First-principles data

r2SCAN meta-GGA run on Y2AsS (R-3m) finished: NN Y–As separation = 2.84 Å, NN Y–S separation = 2.84 Å